DFT results

With PET-OMat-S (machine-learned potential), we obtain for Cd2HgZnSe4 (Cm) an E<sub>form</sub> of -0.52 eV per atom. Calculations on Hg<sub>7</sub>Sn (Fm-3m, no. 225) with GAM yield an E<sub>form</sub> of 0.15 eV per atom. With SevenNet-0 (machine-learned potential), we obtain for VSTe (P-6m2, no. 187) (remark: doubtful: it includes the strain energy of another functional's geometry) an E<sub>form</sub> of -0.55 eV per atom. Calculations on NbMo (Cmm2) with PET-OMAD-S (machine-learned potential) yield an E<sub>form</sub> of -0.04 eV per atom. With HSE06, we obtain for GaAl6Sb4As3 (R3m) (remark: doubtful: it includes the strain energy of another functional's geometry) an E<sub>form</sub> of -0.39 eV per atom. With MACE-MPA-0 (machine-learned potential), we obtain for PtAu<sub>2</sub>Cu<sub>9</sub> (P-3m1, no. 164) an E<sub>form</sub> of -0.07 eV per atom. Calculations on MgV<sub>2</sub>Ga<sub>4</sub> (I4/mmm, no. 139) with r2SCAN yield an E<sub>form</sub> of -0.22 eV per atom. Calculations on YCoP<sub>2</sub> (I-4m2, no. 119) with PET-OMat-S (machine-learned potential) yield an E<sub>form</sub> of -1.01 eV per atom. Calculations on Sr2CuSn3 (Cm) with r2SCAN yield an E<sub>form</sub> of -0.48 eV per atom. With PET-MAD-S 1.6 (machine-learned potential), we obtain for TiSi<sub>3</sub>C<sub>4</sub> (Pmm2, no. 25) an E<sub>form</sub> of -0.26 eV per atom. Calculations on Hf<sub>2</sub>FeCoAl<sub>8</sub> (I4/mmm, no. 139) with MS0 yield an E<sub>form</sub> of -0.34 eV per atom. With BEEF-vdW, we obtain for BaSr3Zn4In4 (Pm) an E<sub>form</sub> of -0.36 eV per atom. Calculations on Ru4Al3Si (Pmmm) with LDA+SOC (remark: doubtful: it includes the strain energy of another functional's geometry) yield an E<sub>form</sub> of -0.68 eV per atom. With BEEF-vdW, we obtain for YAgGe (P63mc) an E<sub>form</sub> of -0.57 eV per atom. Calculations on CoCu5 (Cmmm) with PET-OMat-S (machine-learned potential) yield an E<sub>form</sub> of 0.11 eV per atom. With AM05, we obtain for ZrCoGe (P4/nmm, no. 129) (remark: doubtful: it includes the strain energy of another functional's geometry) an E<sub>form</sub> of -0.76 eV per atom. With r2SCAN+rVV10, we obtain for AlSiTe<sub>3</sub> (C2/m, no. 12) an E<sub>form</sub> of -0.33 eV per atom. Calculations on Ge7Si (R3m) with HSE06 yield an E<sub>form</sub> of 0.01 eV per atom. With PET-OMAD-S+D3(BJ) (machine-learned potential), we obtain for CsNaS (P4/nmm, no. 129) an E<sub>form</sub> of -1.27 eV per atom. Calculations on Hf<sub>2</sub>CSb (P6<sub>3</sub>/mmc, no. 194) with BLYP yield an E<sub>form</sub> of -0.72 eV per atom. With PET-OMAD-S (machine-learned potential), we obtain for Sc<sub>2</sub>In<sub>3</sub>GaN<sub>6</sub> (C2/m, no. 12) an E<sub>form</sub> of -0.60 eV per atom. Calculations on Mg<sub>2</sub>CdSc<sub>6</sub>Ga<sub>3</sub> (Cmmm, no. 65) with r2SCAN+SOC (remark: doubtful: it includes the strain energy of another functional's geometry) yield an E<sub>form</sub> of -0.43 eV per atom. Calculations on TaTi<sub>2</sub>MoP<sub>4</sub> (Pmm2, no. 25) with r2SCAN yield an E<sub>form</sub> of -1.00 eV per atom. Calculations on HfNi<sub>2</sub>B<sub>2</sub> (I4/mmm, no. 139) with RPA@r2SCAN yield an E<sub>form</sub> of -0.60 eV per atom.